Formula; System; Theory; Remark; Mean H2O uptake energy per molecule, relative to the adsorbate-free film (negative if downhill) [eV]
free-standing Hf0.5Zr0.5O2 slab (parent phase: polar orthorhombic Pca21, orientation: (101), cation layers: 8); polar axis c, Hf and Zr in alternate planes, with 1 H2O taken up on each face per 37 Å² cell; r2SCAN+rVV10; "this method missed its lab check; includes the effect of the field from its faces' net charge; it may have no barrier to the lower form; only metastable"; -2.442
free-standing HfO2 slab (parent phase: polar orthorhombic Pca21, orientation: (111), cation layers: 8); polar axis c, with 4 H2O taken up on each face per 45 Å² cell; PBEsol on r2SCAN+rVV10 geometries; "the same calculation in r2SCAN+rVV10 missed its lab check; includes the effect of the field from its faces' net charge"; -1.178